Formula  System  Functional  Remark  Result
amorphous Al$_2$O$_3$ surface bearing 7.2 OH groups per nm²  reaction O-H* + Mo(PhEt)2 → O-Mo(PhEt)(PhEt·H)* (Mo(PhEt)2 = bis(ethylbenzene)molybdenum) at a full inhibitor layer of butylphosphonic acid (bound by BuPO3H2 + OH* → PC4H10O3* + H2O; 5.4 per nm²), less one molecule per cell,, 1.11 nm² supercell  r2SCAN+rVV10  not checked against measurements; crowded by its periodic images; from a constrained structure, not a true saddle; one patch of a glass that a learned potential made; the reference layer relaxed to a lower form; the slab has a lower form  reaction barrier from the adsorbed state 8.48 eV
Si(111), with one H on each top Si atom  etch step (*Si)GeH2F + HF(g) → *SiH + GeH2F2(g) (HF breaking the last Ge-Si back bond), 1.15 nm² cell  ωB97M-V//r2SCAN+rVV10 with a CCSD(T) cluster correction  r2SCAN+rVV10 missed its lab check on barriers  energy barrier from the adsorbed state 2.15 eV; transition state energy with respect to the separated reactants 1.77 eV; barrier for the reverse step, starting from the adsorbed products 2.05 eV
Co(0001) clean surface  reaction MoOCl4 → MoOCl3* + Cl* (dissociative adsorption), 0.84 nm² surface cell  rev-vdW-DF2//r2SCAN+rVV10  r2SCAN+rVV10 missed its lab check on barriers; a lower path may exist  energy barrier measured from the adsorbed state -0.01 eV; E$_{TS}$ relative to separated reactants -3.50 eV; reverse barrier height E$_b$,rev 0.38 eV; overall energy barrier (largest rise from any state to a later one) 0.00 eV
Mo native oxide, modeled as a-MoO$_3$ with 4.1 OH/nm²  reaction O-H* + Mo(cht)(CO)3 → O-Mo(CO)3(cht·H)* (Mo(cht)(CO)3 = tricarbonyl(cycloheptatriene)molybdenum), 1.46 nm² supercell  r2SCAN+rVV10  this method missed its lab check on barriers; an electron probably moves on adsorption; its electronic state is in doubt; one patch of a glass that a learned potential made  reaction barrier from the adsorbed state 2.05 eV
Cl/Si$_{0.5}$Ge$_{0.5}$(100)-(2×1) (two Cl per dimer, one on each atom)  reaction Cl* + Si2H6 → H* + SiH2(SiH3)Cl, 1.22 nm² supercell  optB88-vdW//r2SCAN+rVV10  r2SCAN+rVV10 missed its lab check on barriers; a lower path may exist; a lower, reacted state exists; one random arrangement of the alloy  reaction barrier from the adsorbed state 1.35 eV
bare W(110)  reaction HfCp2Me2 → Hf(C5H5)2Me* + Me* (HfCp2Me2 = bis(cyclopentadienyl)dimethylhafnium), 1.13 nm² cell  RPBE//r2SCAN+rVV10  r2SCAN+rVV10 missed its lab check on barriers; the adsorbed molecule has a nearly broken bond  reaction barrier from the adsorbed state 1.60 eV
amorphous Si$_3$N$_4$ surface with 4.3 NH$_2$ nm⁻² and 4.3 NH nm⁻²  reaction C2H3O2* + H* → AcOH at a full inhibitor layer of acetic acid (bound by AcOH + NH2* → C2H3O2* + NH3; 4.3 per nm²), 1.16 nm² supercell  HSE06-D3(BJ)//r2SCAN+rVV10  r2SCAN+rVV10 missed its lab check on layers' densities and losses; a higher saddle may lie on the way; its edge-sharing tetrahedra may be unusually reactive; one patch of a glass that a learned potential made; the saddle may be that of another motion; the slab has a lower form  E$_a$ 2.16 eV
clean Pt(111) surface  reaction Hf(MeCp)2Me2 → C14H19Hf* + H* (by C-H scission; Hf(MeCp)2Me2 = dimethylbis(methylcyclopentadienyl)hafnium), 1.07 nm² supercell  r2SCAN+rVV10  this method missed its lab check on barriers; a lower path may exist; a lower, reacted state exists; its electronic state is in doubt  reaction barrier from the adsorbed state 0.35 eV
OH-terminated α-quartz SiO$_2$(0001) (geminal silanols, 9.7 OH/nm²)  etch step (*O)2SiF2 + COF2(g) → (*O)SiF3 + *OCOF (COF2 breaking the Si-O back bond), 1.44 nm² surface cell  r2SCAN+rVV10  this method missed its lab check on barriers  activation energy E$_a$ with respect to the adsorbed reactant state 2.53 eV; TS energy relative to isolated reactants 2.08 eV; back-reaction barrier 1.55 eV; overall energy barrier (largest rise from any state to a later one) 2.53 eV
bare WC(0001), ending in W  reaction aniline → C6H6N* + H* (by C-H scission), 0.88 nm² supercell  RPBE//r2SCAN+rVV10  r2SCAN+rVV10 missed its lab check on barriers  reaction barrier from the adsorbed state 1.29 eV; E$_{TS}$ relative to the separated reactants 0.15 eV
hydroxylated wurtzite ZnO(10-10), with 3.0 terminal OH, 3.0 bridging OH and 3.0 H2O per nm²  reaction O-H* + ZrCl4 → O-ZrCl3* + HCl (first ligand exchange), 1.34 nm² cell  HSE06-D3(BJ)//r2SCAN+rVV10  r2SCAN+rVV10 missed its lab check on barriers; other bonds change too; the saddle may be that of another motion  energy barrier measured from the adsorbed state 1.30 eV; E$_{TS}$ relative to separated reactants -1.05 eV; ΔE‡_rev (adsorbed products) 0.08 eV
amorphous HfO2 with 6.7 OH per nm²  reaction C3H9Si* + H2O → C3H10OSi + H* at a full inhibitor layer of methoxytrimethylsilane (bound by SiMe3(OMe) + H* → SiC3H9* + CH4O; 2.5 per nm²), 1.19 nm² cell  r2SCAN+rVV10  this method missed its lab check on layers' densities and losses; one patch of a glass that a learned potential made  reaction barrier from the adsorbed state 2.12 eV; E$_{TS}$ relative to the separated reactants 1.11 eV; reaction energy to the adsorbed products, relative to the separated reactants -0.28 eV; reaction energy from the separated reactants to the separated products 0.43 eV; desorption energy of the gaseous by-product 0.71 eV